Simulation summary

## Mg₄UON₄ (space group I4/m, no. 87)
r2SCAN results
heat of formation: -1.57 eV/atom